First-principles data

| Crystal | Space group | Case | Method | Result |
|---|---|---|---|---|
| Si-II | - | +4.5% axial strain in the [110] direction | GFN1-xTB (tight binding) | lowest zone-center optical phonon frequency (negative if imaginary) 119.7 cm-1 |
| AlIn₃Sb₃As | R3m, No. 160 | - | PBE | lowest zone-center optical phonon frequency (negative if imaginary) 39.88 cm-1 |
| Ge₂ZrTiO₆ | Pmm2, No. 25 | - | PBE | lowest zone-center optical phonon frequency (negative if imaginary) -157.3 cm-1; mean clamped-ion dielectric constant 5.714; directionally averaged long-wavelength refractive index 2.390 |
| TaScO₄ | P4̄m2, No. 115 | - | PBEsol | lowest zone-center optical phonon frequency (negative if imaginary) -125.1 cm-1; mean clamped-ion dielectric constant 6.126; directionally averaged long-wavelength refractive index 2.475; birefringence (ne − no) -0.283 |